First-principles data

Within hybrid DFT (HSE06), Si₃GeSn₂ in I4̄m2, No. 119 (+2% biaxial strain in the (001) plane) is found to have a calculated band gap of 0.58 eV.
BSe (boron monoselenide) in P3̄m1, No. 164 (on the lattice of BS) was studied in HSE06+D3(BJ), where its calculated band gap equals 2.73 eV.
HfZr₃Ag₈ in Immm, No. 71 was studied in hybrid DFT (HSE06), where its calculated band gap equals 0.00 eV.
Ga3Al5 in Cmmm was studied in HISS+SOC (remark: doubtful: it relaxed to a cell whose proportions differ from the given one's by over 8%), where its calculated band gap equals 0.00 eV.